HSE run on amorphous Si39Al37La24 oxynitride with 35% N (remark: a learned potential made the glass) finished: theoretical band gap including tail states = 4.346 eV
r2SCAN with HSE06's shift run on As–Se–S glass (33 at.% As, 28 at.% Se and 39 at.% S) (remark: a learned potential made the glass) finished: refractive index n at λ = 1550 nm = 2.529
r2SCAN+rVV10 run on Ge–As–Te–Se glass (15 at.% Ge, 22 at.% As, 19 at.% Te and 44 at.% Se) (remark: a learned potential made the glass) finished: material density = 4.590 g/cc, tensile modulus = 14.996 GPa, average coordination number Z = 2.537, mean bond distance = 2.476 Å, ΔEf = -0.061 eV/atom
HSE run on SiNO glass (atomic ratio Si:N:O = 40:40:20), La at the Si position (remark: this method missed its lab check in oxides; a learned potential made the glass) finished: σ of the vertical level E − EV over sites, q = 0 → -1 = 0.91 eV
r2SCAN+rVV10 run on Si-Zr-O-N glass (cation ratio Si:Zr = 88:12, N/(N+O) = 0.83) (remark: a learned potential made the glass) finished: specific heat capacity in the harmonic approximation at 500 K = 0.841 kJ/(kg K), specific heat capacity in the harmonic approximation at 600 K = 0.900 kJ/(kg K)
r2SCAN+rVV10 run on amorphous Si38Al37Ca25 oxide (remark: a learned potential made the glass) finished: specific heat capacity in the harmonic approximation at 500 K = 0.947 kJ/(kg K), specific heat capacity in the harmonic approximation at 600 K = 0.998 kJ/(kg K)
r2SCAN+rVV10 run on amorphous Al57Si36Ca7 oxide (remark: a learned potential made the glass) finished: specific heat capacity in the harmonic approximation at 100 K = 0.254 kJ/(kg K), specific heat capacity in the harmonic approximation at 150 K = 0.416 kJ/(kg K), specific heat capacity in the harmonic approximation at 200 K = 0.555 kJ/(kg K), specific heat capacity in the harmonic approximation at 250 K = 0.669 kJ/(kg K), specific heat capacity in the harmonic approximation at 300 K = 0.762 kJ/(kg K), specific heat capacity in the harmonic approximation at 400 K = 0.897 kJ/(kg K)
r2SCAN with HSE06's shift run on NbTeOx glass (Nb:Te = 34:66) (remark: a learned potential made the glass) finished: theoretical Tauc bandgap Eg = 3.561 eV, refractive index n at λ = 633 nm = 2.188
r2SCAN+rVV10 run on Ge–Sb–Te glass (29 at.% Ge, 7 at.% Sb and 64 at.% Te) (remark: a learned potential made the glass) finished: material density = 5.47 g/cc
r²SCAN run on As–Se–S glass (39 at.% As, 55 at.% Se and 6 at.% S) (remark: a learned potential made the glass) finished: static dielectric constant ε0 = 10.867
r2SCAN+rVV10 run on amorphous Ti50Hf33Al17 oxide (remark: a learned potential made the glass) finished: Cahill-Pohl minimum thermal conductivity at 300 K = 1.1 W m⁻¹ K⁻¹, Cahill-Pohl minimum thermal conductivity at high temperature = 1.3 W m⁻¹ K⁻¹, speed of sound (longitudinal) = 5.87 km s⁻¹, transverse sound velocity = 3.07 km s⁻¹
r²SCAN run on SiO glass (atomic ratio Si:O = 33.3:66.7), S at the Si position, site-averaged (remark: the same calculation in HSE06 failed its lab check; a learned potential made the glass) finished: ε(+2/+1) − Ev = 1.94 eV, ε(+1/0) − Ev = 1.28 eV, ε(0/-1) − Ev = 4.62 eV, ε(+2/0) − Ev = 1.61 eV